Computed values

IrBiS in P213 by hybrid DFT (HSE06) → calculated smallest direct gap 1.792 eV
Al2 Mg1 Se4 in I-42m, no. 121 by DFT (PBEsol) → lowest optical phonon at the zone centre (negative if imaginary) 85.43 cm⁻¹, mean electronic relative permittivity 5.753, long-wavelength refractive index (mean over directions) 2.399, birefringence (extraordinary less ordinary index) -0.088